First-principles data

NiAl12 (Im-3), (001) surface, 7.5 Å film by r2SCAN+rVV10 (remark: doubtful) → N(E) within ~0.2 eV of EF 0.361 states/eV per atom
Ti2Mo5 (R-3m) by rMS-RPBEl → calculated energy gap 0.0 eV
Sc3Cu4Ge4 (Immm, no. 71), Li_Cu defect, 12.5% Li doping by OFR2 → N(E) within ~0.4 eV of EF 0.255 states/eV per atom
Mg4NiO5 (C2/m, no. 12), (100) slab, 17.1 Å thick film by r2SCAN+rVV10 → highest spin moment of any atom 1.664 μ_B